Relaxed structures from a DFT study of an As dangling bond (backed by two Ga and one As) near the interface of Al2O3 on As-terminated GaAs(001)

They can include metastable forms and reference structures, such as a clean host or a free molecule. Learned potentials proposed many of the starting structures, and made any amorphous part.

A reaction's end (Al56As56FGa48H5O78), relaxed in r2SCAN:
244
Lattice="11.3358 0 0 0 11.3358 0 -0.0883 -0.3394 31.3893" pbc="T T T"
H 8.875 2.638 0.005
As 3.515 3.623 0.224
As 9.927 3.719 0.174
As 0.718 0.443 0.313
As 1.068 6.647 0.26
As 7.461 7.3 0.361
H 0.011 5.604 0.537
As 10.084 10.157 0.62
As 4.681 10.162 0.676
Ga 5.796 3.195 0.842
As 5.941 0.797 1.519
Ga 8.478 5.358 1.562
Ga 11.267 2.345 1.727
Ga 2.637 5.348 1.699
Ga 11.206 8.182 1.77
Ga 2.547 10.926 1.798
Ga 5.77 8.231 1.853
Ga 8.317 11.058 2.223
As 6.975 3.938 2.97
As 4.17 6.759 3.069
As 1.335 3.833 3.158
As 9.858 6.675 3.158
As 4.156 0.861 3.257
As 1.316 9.457 3.269
As 9.837 1.188 3.37
As 7.066 9.448 3.503
Ga 5.609 5.334 4.475
Ga 2.853 2.55 4.584
Ga 8.315 2.573 4.612
Ga 11.262 5.242 4.589
Ga 2.775 8.055 4.628
Ga 11.276 10.967 4.649
Ga 8.535 7.999 4.739
Ga 5.545 10.857 4.792
As 1.428 1.054 5.995
As 6.982 1.069 6.048
As 4.244 3.941 6.01
As 9.803 3.904 6.047
As 1.348 6.649 6.033
As 7.004 6.644 6.059
As 4.127 9.452 6.138
As 9.895 9.534 6.08
Ga 11.279 2.451 7.406
Ga 5.597 2.489 7.464
Ga 2.783 5.283 7.468
Ga 8.426 5.282 7.51
Ga 5.615 8.082 7.497
Ga 11.31 8.105 7.465
Ga 2.757 10.959 7.499
Ga 8.44 10.971 7.452
As 9.879 1.038 8.866
As 4.197 1.061 8.881
As 1.349 3.854 8.865
As 7.017 3.863 8.913
As 4.192 6.692 8.913
As 9.864 6.72 8.881
As 1.357 9.518 8.902
As 7.032 9.543 8.877
Ga 2.773 2.456 10.308
Ga 8.456 2.451 10.303
Ga 5.622 5.3 10.325
Ga 11.269 5.283 10.285
Ga 2.785 8.125 10.328
Ga 8.454 8.13 10.306
Ga 11.265 10.924 10.3
Ga 5.637 10.992 10.294
As 1.362 1.002 11.69
As 7.071 1.038 11.749
As 4.199 3.9 11.719
As 9.821 3.913 11.718
As 1.358 6.676 11.719
As 7.058 6.707 11.743
As 9.841 9.533 11.749
As 4.216 9.579 11.699
Ga 11.232 2.424 13.024
Ga 5.672 2.533 13.111
Ga 11.241 8.058 13.121
Ga 5.661 8.192 13.09
Ga 2.814 10.978 13.15
Ga 2.779 5.286 13.171
Ga 8.43 5.301 13.249
Ga 8.468 10.955 13.224
As 1.338 3.744 14.449
As 4.245 1.16 14.496
As 4.268 6.787 14.51
As 1.364 9.467 14.473
As 9.932 1.068 14.555
As 7.017 9.517 14.628
As 7.016 3.862 14.695
As 9.888 6.7 14.676
Ga 11.213 5.016 15.921
Ga 2.813 8.154 15.935
Ga 0.097 10.953 15.914
Ga 5.644 11.107 15.921
Ga 2.787 2.476 16
Ga 5.47 5.289 16.035
Ga 8.521 2.411 16.095
Ga 8.523 8.201 16.13
As 1.902 6.048 17.031
As 9.572 10.116 17.159
As 3.692 10.175 17.177
As 1.841 0.593 17.411
As 10.108 3.575 17.52
As 3.684 4.325 17.454
As 7.033 6.679 17.514
As 7.034 0.997 17.559
H 5.938 2.082 17.744
H 1.423 6.288 18.448
Al 8.7 5.219 18.594
Al 10.08 9.848 19.423
Al 4.268 10.272 19.518
O 9.759 6.122 19.678
Al 6.422 7.406 19.738
O 10.951 8.337 19.978
O 5.325 0.307 20.105
O 5.099 8.751 20.059
O 8.458 10.165 20.14
O 8.191 4.364 20.169
O 2.61 10.339 20.204
Al 7.293 0.146 20.278
O 2.743 2.022 20.265
O 2.269 7.523 20.253
Al 1.495 0.6 20.392
O 5.491 3.263 20.433
Al 1.232 9.1 20.421
O 0.096 10.67 20.413
O 5.157 6.277 20.483
O 8.275 1.622 20.563
Al 4.455 1.811 20.583
O 0.274 1.994 20.609
O 0.377 4.672 20.652
Al 3.967 7.568 20.739
Al 7.258 3.084 20.822
O 2.859 4.723 20.821
Al 1.567 5.957 20.822
O 7.797 7.773 20.769
Al 1.555 3.303 20.94
Al 9.903 4.77 20.919
Al 9.633 7.431 20.91
Al 4.608 4.714 21.147
Al 10.003 1.674 21.289
Al 7.935 9.27 21.839
O 9.707 3.283 22.071
O 7.229 10.937 22.119
O 9.756 6.07 22.163
O 9.66 8.922 22.159
O 1.114 9.096 22.204
O 1.777 0.642 22.27
O 4.402 1.707 22.357
Al 10.982 10.146 22.425
O 10.177 0.419 22.51
O 1.358 6.434 22.549
O 3.792 7.747 22.48
O 7.021 2.91 22.599
O 1.513 3.478 22.888
O 4.849 4.545 22.861
Al 3.4 0.388 23.009
O 4.193 10.264 22.965
Al 2.11 7.982 23.099
O 6.753 8.523 23.123
Al 5.024 8.837 23.219
Al 8.584 3.068 23.424
Al 5.476 2.579 23.458
Al 1.338 1.829 23.552
Al 1.336 5.091 23.708
Al 7.522 0.214 23.766
Al 9.553 5.941 23.882
O 8.631 1.551 24.233
O -0.058 10.385 24.239
O 6.003 0.894 24.377
O 8.515 4.519 24.374
O 8.79 7.406 24.448
Al 10.067 0.439 24.529
O 2.717 1.118 24.485
O -0.052 1.877 24.575
Al 4.639 5.061 24.589
O 11.111 5.393 24.635
O 2.781 5.646 24.603
O 8.691 10.415 24.559
Al 6.843 7.648 24.773
O 2.129 8.679 24.754
O 5.052 8.254 24.896
O 5.051 3.333 24.957
O 6.318 5.937 25.007
Al 9.144 8.902 25.368
Al 0.798 9.642 25.544
Al 7.512 4.892 25.849
Al 3.67 8.898 25.769
Al 5.573 0.321 26.01
O 4.14 10.584 25.98
Al 2.854 0.691 26.195
O 7.601 8.497 26.255
O 10.732 8.781 26.341
O 10.343 0.536 26.432
Al -0.04 2.051 26.366
Al 2.744 5.979 26.412
O 4.18 5.018 26.473
Al 10.803 5.168 26.459
O 8.982 5.657 26.611
O 1.702 2.056 26.729
Al 4.806 3.392 26.735
O 1.76 10.605 26.701
O 4.451 1.539 26.791
O 10.552 3.517 26.938
O 1.118 5.624 26.94
O 3.226 7.64 26.923
O 6.905 0.036 26.987
O 6.602 3.862 27.016
Al 7.684 8.346 27.989
Al 10.325 0.291 28.197
Al 10.986 8.634 28.209
O 3.718 3.154 28.4
Al 8.815 5.657 28.395
Al 1.735 2.423 28.506
O 7.376 6.675 28.488
O 11.179 1.786 28.618
O 10.533 5.558 28.649
O 0.126 10.297 28.646
Al 1.886 10.615 28.592
Al 6.902 0.22 28.733
Al 4.421 1.416 28.722
O 1.034 7.646 28.655
Al 3.009 7.68 28.724
O 9.3 8.584 28.713
O 2.626 0.877 28.842
Al 6.818 3.595 28.836
O 8.788 -0.049 28.876
O 6.187 1.973 28.945
O 8.529 4 28.919
Al 1.016 5.768 28.883
O 5.101 -0.18 29.015
Al 10.518 3.546 28.953
O 2.869 5.882 28.974
O 1.014 3.918 29.107
O 3.061 9.43 29.09
O 6.888 9.387 29.146
O 5.605 4.866 29.372
O 4.794 7.707 29.353
Al 3.851 4.505 29.597
Al 4.909 9.523 29.644
Al 6.087 6.54 29.772
Al 8.5 9.908 30.032
F 7.291 -0.134 30.642
H 6.788 3.254 31.13

A reaction's end (Al56As56FGa48H5O78), relaxed in HSE06:
244
Lattice="11.3358 0 0 0 11.3358 0 -0.0883 -0.3394 31.3893" pbc="T T T"
H 8.976 2.602 0.056
As 9.965 3.743 0.138
As 3.531 3.567 0.269
As 1.11 6.583 0.279
As 7.517 7.36 0.299
As 0.853 0.415 0.381
As 10.303 10.069 0.552
H 0.068 5.555 0.653
As 4.831 10.174 0.743
As 6.512 0.609 0.894
Ga 8.474 5.361 1.458
Ga 11.318 2.516 1.734
Ga 5.344 2.732 1.667
Ga 2.715 5.339 1.705
Ga 0.017 8.121 1.821
Ga 5.891 8.212 1.884
Ga 2.745 11.048 1.902
Ga 8.542 10.98 2.065
As 7.033 3.979 2.993
As 9.826 6.722 3.135
As 4.234 6.788 3.068
As 1.366 3.921 3.218
As 4.127 1.213 3.267
As 9.919 1.201 3.287
As 1.422 9.524 3.264
As 7.131 9.582 3.456
Ga 5.643 5.363 4.506
Ga 8.398 2.613 4.584
Ga 11.252 5.338 4.588
Ga 2.856 8.114 4.636
Ga -0.012 11.011 4.642
Ga 2.74 2.567 4.717
Ga 8.539 8.089 4.73
Ga 5.586 11.082 4.659
As 7.043 1.151 6.031
As 4.238 3.987 6.022
As 9.839 3.958 6.044
As 1.387 6.72 6.017
As 4.207 9.601 6.047
As 1.364 1.091 6.089
As 7.021 6.717 6.053
As 9.928 9.588 6.069
Ga 8.468 11.027 7.442
Ga 11.257 2.512 7.464
Ga 5.626 2.556 7.454
Ga 8.442 5.34 7.495
Ga 2.804 5.351 7.474
Ga 0.01 8.162 7.458
Ga 5.633 8.187 7.457
Ga 2.796 11.008 7.493
As 4.229 1.116 8.868
As 9.866 1.093 8.894
As 1.37 3.917 8.87
As 7.035 3.927 8.908
As 4.212 6.785 8.886
As 9.892 6.77 8.863
As 1.389 9.572 8.896
As 7.057 9.604 8.866
Ga 2.798 2.51 10.3
Ga 8.45 2.507 10.322
Ga 11.285 5.336 10.288
Ga 5.634 5.375 10.304
Ga 2.8 8.178 10.334
Ga 8.477 8.178 10.289
Ga 5.656 11.045 10.29
Ga 11.285 10.976 10.295
As 1.381 1.055 11.678
As 4.219 3.961 11.702
As 9.832 3.968 11.718
As 1.374 6.724 11.72
As 7.078 6.76 11.729
As 4.23 9.633 11.695
As 9.858 9.579 11.736
As 7.075 1.083 11.758
Ga 11.241 2.466 13.017
Ga 5.675 2.584 13.107
Ga 11.248 8.102 13.117
Ga 5.679 8.24 13.078
Ga 2.822 11.027 13.147
Ga 2.795 5.329 13.17
Ga 8.436 5.349 13.248
Ga 8.481 10.992 13.223
As 1.351 3.784 14.438
As 9.945 1.102 14.548
As 4.248 1.207 14.491
As 4.291 6.83 14.495
As 1.372 9.509 14.461
As 7.027 9.554 14.626
As 7.028 3.902 14.687
As 9.892 6.747 14.674
Ga 11.215 5.051 15.905
Ga 2.826 8.191 15.91
Ga 0.102 10.983 15.915
Ga 5.653 11.15 15.911
Ga 2.785 2.51 15.998
Ga 5.484 5.326 16.024
Ga 8.526 2.439 16.091
Ga 8.529 8.24 16.14
As 1.918 6.081 16.987
As 3.686 10.217 17.15
As 9.547 10.184 17.153
As 1.853 0.614 17.403
As 3.682 4.373 17.43
As 10.135 3.589 17.501
As 7.054 6.679 17.512
As 7.028 1.036 17.553
H 5.932 2.123 17.723
H 1.461 6.354 18.4
Al 8.706 5.197 18.592
Al 10.03 9.828 19.417
Al 4.235 10.239 19.501
O 9.74 6.097 19.697
Al 6.388 7.368 19.735
O 10.893 8.318 19.946
O 5.051 8.699 20.003
O 5.306 0.265 20.096
O 8.191 4.317 20.144
O 8.397 10.11 20.115
O 2.228 7.462 20.242
O 2.564 10.283 20.166
Al 7.269 0.108 20.293
O 2.73 1.969 20.269
Al 1.481 0.55 20.413
O 5.477 3.228 20.422
Al 1.182 9.052 20.393
O 0.06 10.635 20.415
O 5.127 6.23 20.478
O 8.262 1.58 20.553
Al 4.444 1.773 20.584
O 0.262 1.943 20.608
O 0.359 4.614 20.627
Al 3.936 7.525 20.712
Al 7.25 3.046 20.801
O 2.845 4.66 20.82
Al 1.552 5.885 20.808
O 7.741 7.726 20.794
Al 1.534 3.246 20.946
Al 9.887 4.742 20.926
Al 9.59 7.404 20.919
Al 4.591 4.666 21.155
Al 9.985 1.645 21.284
Al 7.872 9.217 21.86
O 9.692 3.251 22.061
O 9.607 8.886 22.135
O 7.209 10.898 22.113
O 9.728 6.036 22.174
O 1.059 9.03 22.165
O 1.783 0.6 22.278
O 4.406 1.688 22.352
O 3.768 7.704 22.443
Al 10.933 10.106 22.376
O 10.146 0.385 22.489
O 1.334 6.352 22.519
O 7.015 2.883 22.571
O 1.477 3.428 22.887
O 4.831 4.466 22.874
O 4.141 10.224 22.935
Al 3.415 0.376 23.021
Al 2.077 7.9 23.016
O 6.681 8.507 23.165
Al 4.944 8.797 23.269
Al 5.468 2.598 23.447
Al 8.563 3.042 23.409
Al 1.346 1.78 23.556
Al 7.515 0.2 23.745
Al 1.316 5.042 23.708
Al 9.511 5.907 23.899
O 8.636 1.525 24.217
O 11.21 10.316 24.176
O 6.008 0.903 24.34
O 8.469 4.482 24.363
O 8.748 7.38 24.441
Al 10.048 0.39 24.514
O 2.745 1.132 24.484
O 8.664 10.392 24.545
O -0.031 1.776 24.594
Al 4.632 5.016 24.613
O 11.091 5.359 24.63
O 2.779 5.573 24.582
O 2.064 8.476 24.668
Al 6.75 7.641 24.818
O 4.937 8.233 24.938
O 5.15 3.326 24.995
O 6.284 5.918 25.029
Al 9.114 8.869 25.329
Al 0.78 9.511 25.39
Al 3.49 8.984 25.794
Al 7.468 4.832 25.859
O 4.222 10.589 25.918
Al 5.593 0.346 25.97
Al 2.848 0.538 26.167
O 7.587 8.483 26.265
O 10.727 8.741 26.276
Al -0.013 1.964 26.371
Al 2.754 6.004 26.366
O 1.895 10.343 26.396
O 10.297 0.506 26.482
O 4.148 4.981 26.478
Al 10.817 5.136 26.455
O 8.976 5.596 26.566
O 4.451 1.51 26.806
O 1.703 1.852 26.808
Al 4.867 3.388 26.79
O 6.966 -0.035 26.874
O 10.642 3.468 26.911
O 1.144 5.614 26.917
O 3.175 7.662 26.953
O 6.616 3.865 27.107
Al 7.728 8.375 27.991
Al 11.108 8.689 28.089
Al 10.307 0.317 28.248
Al 8.809 5.584 28.331
O 3.73 3.118 28.439
Al 1.773 2.383 28.535
O 7.448 6.714 28.515
Al 6.906 0.094 28.583
O 10.547 5.53 28.566
O 9.413 8.617 28.614
Al 4.439 1.354 28.695
O 11.169 1.779 28.694
O 1.025 7.617 28.655
Al 2.936 7.702 28.742
O 0.172 10.346 28.661
O 8.611 3.928 28.849
Al 1.031 5.737 28.828
O 5.101 -0.3 28.944
O 6.207 1.841 28.872
Al 10.53 3.535 28.891
O 8.782 0.027 29.09
O 2.649 0.88 29.059
Al 6.865 3.499 29.102
O 1.039 3.899 29.084
O 2.869 5.899 29.055
O 7.119 9.522 29.207
O 5.576 4.927 29.342
O 4.809 7.799 29.29
O 2.892 9.414 29.392
Al 1.725 10.753 29.537
Al 3.876 4.497 29.61
Al 6.075 6.575 29.719
Al 4.699 9.537 29.742
Al 8.795 9.746 29.929
H 6.783 0.41 30.822
F 6.951 3.368 30.82

A reaction's end (Al56As56FGa48H5O78), relaxed in HSE06:
244
Lattice="11.3358 0 0 0 11.3358 0 -0.0883 -0.3394 31.3893" pbc="T T T"
As 9.929 3.736 0.125
As 3.539 3.649 0.226
As 1.073 6.608 0.267
As 7.492 7.325 0.337
As 0.789 0.326 0.391
H 0.039 5.563 0.621
As 10.118 10.092 0.594
As 4.777 10.179 0.714
Ga 5.819 3.227 0.833
As 5.994 0.823 1.537
Ga 8.492 5.371 1.544
Ga 11.302 2.431 1.676
Ga 2.701 5.38 1.691
Ga 11.256 8.142 1.779
Ga 5.834 8.222 1.868
Ga 2.67 10.848 1.866
Ga 8.374 11.061 2.208
As 7.011 3.94 2.966
As 1.398 3.846 3.142
As 4.223 6.77 3.079
As 9.88 6.665 3.157
As 4.221 0.876 3.268
As 9.925 1.19 3.316
As 1.353 9.427 3.288
As 7.126 9.457 3.502
Ga 5.657 5.335 4.479
Ga 2.89 2.552 4.588
Ga 8.38 2.576 4.575
Ga 11.296 5.235 4.579
Ga -0.007 10.969 4.645
Ga 2.827 8.045 4.651
Ga 8.581 8.001 4.747
Ga 5.604 10.859 4.795
As 1.471 1.056 5.993
As 7.047 1.076 6.028
As 4.285 3.945 6.006
As 9.845 3.897 6.038
As 1.385 6.638 6.03
As 7.042 6.649 6.061
As 4.174 9.459 6.14
As 9.941 9.541 6.076
Ga -0.019 2.448 7.406
Ga 5.647 2.489 7.45
Ga 8.482 10.974 7.45
Ga 2.819 5.278 7.471
Ga 8.464 5.28 7.505
Ga 0.016 8.105 7.46
Ga 5.653 8.083 7.502
Ga 2.799 10.961 7.501
As 9.914 1.041 8.865
As 4.24 1.067 8.871
As 1.383 3.853 8.863
As 7.051 3.864 8.908
As 4.223 6.694 8.911
As 9.9 6.722 8.872
As 1.394 9.52 8.897
As 7.068 9.549 8.873
Ga 2.809 2.456 10.305
Ga 8.486 2.452 10.303
Ga 5.652 5.301 10.323
Ga 11.299 5.283 10.283
Ga 2.814 8.125 10.33
Ga 8.487 8.131 10.301
Ga 11.295 10.923 10.299
Ga 5.669 10.995 10.293
As 1.39 1.004 11.682
As 7.098 1.039 11.747
As 4.225 3.904 11.715
As 9.845 3.921 11.715
As 1.383 6.678 11.717
As 7.088 6.71 11.735
As 9.866 9.536 11.745
As 4.239 9.585 11.693
Ga 11.253 2.424 13.017
Ga 5.696 2.535 13.107
Ga 11.26 8.057 13.119
Ga 5.687 8.196 13.079
Ga 2.802 5.288 13.172
Ga 2.832 10.979 13.15
Ga 8.49 10.955 13.227
Ga 8.451 5.306 13.251
As 1.354 3.749 14.441
As 4.263 1.162 14.486
As 4.292 6.794 14.497
As 1.377 9.469 14.468
As 9.951 1.073 14.553
As 7.032 9.519 14.625
As 7.037 3.866 14.689
As 9.902 6.71 14.68
Ga 11.223 5.017 15.915
Ga 2.833 8.155 15.921
Ga 0.105 10.95 15.915
Ga 5.66 11.113 15.917
Ga 2.798 2.474 15.985
Ga 5.49 5.294 16.022
Ga 8.533 2.412 16.098
Ga 8.532 8.21 16.14
As 1.934 6.039 16.997
As 9.54 10.162 17.147
As 3.687 10.191 17.155
As 1.858 0.592 17.392
As 3.698 4.328 17.426
As 10.12 3.581 17.518
As 7.034 6.679 17.51
As 7.029 1.013 17.556
H 5.933 2.102 17.716
H 1.478 6.304 18.414
Al 8.689 5.209 18.589
Al 10.018 9.853 19.42
Al 4.224 10.266 19.507
O 9.72 6.123 19.686
Al 6.372 7.397 19.731
O 10.88 8.342 19.953
O 5.043 8.731 20.013
O 5.292 0.296 20.094
O 8.175 4.343 20.148
O 8.39 10.144 20.123
O 2.216 7.498 20.233
O 2.556 10.314 20.173
Al 7.256 0.137 20.295
O 2.715 1.997 20.264
Al 1.468 0.577 20.417
O 5.465 3.258 20.424
Al 1.171 9.083 20.394
O 0.05 10.662 20.407
O 5.106 6.264 20.463
O 8.242 1.611 20.567
Al 4.43 1.804 20.579
O 0.248 1.97 20.611
O 0.343 4.644 20.617
Al 3.92 7.561 20.714
Al 7.233 3.078 20.815
O 2.828 4.693 20.8
Al 1.535 5.92 20.792
O 7.723 7.759 20.79
Al 1.52 3.279 20.934
Al 9.873 4.77 20.918
Al 9.571 7.433 20.91
Al 4.574 4.702 21.141
Al 9.973 1.672 21.29
Al 7.854 9.247 21.865
O 9.678 3.283 22.061
O 9.587 8.909 22.139
O 7.193 10.931 22.121
O 9.713 6.068 22.162
O 1.046 9.061 22.166
O 1.774 0.632 22.276
O 4.398 1.714 22.348
O 3.745 7.734 22.446
Al 10.916 10.121 22.386
O 10.138 0.406 22.491
O 1.312 6.384 22.505
O 6.996 2.927 22.588
O 1.476 3.466 22.871
O 4.818 4.53 22.858
O 4.128 10.256 22.937
Al 3.403 0.406 23.02
Al 2.052 7.927 23.026
O 6.66 8.536 23.169
Al 4.92 8.826 23.274
Al 8.554 3.08 23.412
Al 1.346 1.822 23.544
Al 5.443 2.624 23.452
Al 1.296 5.075 23.692
Al 7.499 0.241 23.753
Al 9.505 5.953 23.884
O 8.633 1.562 24.212
O 11.183 10.325 24.186
O 6.007 0.957 24.375
O 8.462 4.528 24.36
Al 10.045 0.422 24.509
O 2.738 1.17 24.479
O 8.748 7.413 24.454
O -0.042 1.839 24.562
Al 4.585 5.074 24.591
O 11.073 5.381 24.621
O 2.74 5.622 24.581
O 8.637 10.434 24.563
O 2.025 8.492 24.679
Al 6.715 7.691 24.826
O 4.903 8.27 24.943
O 5.007 3.358 24.965
O 6.262 5.96 25.016
Al 9.097 8.91 25.346
Al 0.747 9.532 25.42
Al 7.462 4.907 25.833
Al 3.455 9.05 25.806
O 4.243 10.634 25.934
Al 5.602 0.406 26.025
Al 2.854 0.577 26.16
Al -0.014 2.014 26.337
O 7.56 8.521 26.261
O 10.689 8.784 26.322
O 10.348 0.532 26.432
Al 10.795 5.158 26.442
Al 2.714 6.073 26.371
O 1.918 10.372 26.361
O 4.12 5.059 26.471
O 8.964 5.618 26.595
Al 4.738 3.421 26.739
O 4.421 1.557 26.826
O 1.694 1.894 26.792
O 10.611 3.496 26.922
O 1.098 5.669 26.924
O 6.932 0.15 27.011
O 6.548 3.889 27.012
O 3.144 7.721 26.963
Al 7.712 8.382 27.989
Al 10.354 0.313 28.192
Al 11.033 8.721 28.167
O 3.696 3.186 28.397
Al 8.803 5.635 28.37
Al 1.724 2.402 28.529
O 7.409 6.71 28.494
O 10.52 5.525 28.628
O 0.218 10.37 28.638
Al 4.4 1.431 28.733
O 11.17 1.802 28.683
O 0.99 7.66 28.693
O 9.336 8.666 28.688
Al 6.901 0.255 28.75
Al 6.781 3.617 28.814
Al 1.007 5.785 28.847
Al 2.937 7.758 28.758
O 8.816 0.003 28.892
Al 10.542 3.557 28.917
O 8.497 3.996 28.909
O 5.094 -0.173 29.017
O 6.155 1.999 28.999
O 2.846 5.944 29.022
O 2.62 0.936 29.078
O 1.032 3.932 29.084
O 6.922 9.423 29.146
O 4.789 7.769 29.322
O 5.589 4.91 29.372
O 2.972 9.465 29.361
Al 1.764 10.756 29.53
Al 3.828 4.546 29.58
Al 6.078 6.59 29.737
Al 4.888 9.552 29.672
Al 8.53 9.938 29.991
F 7.325 -0.12 30.66
H 6.842 3.299 31.162
H 8.81 2.293 31.381
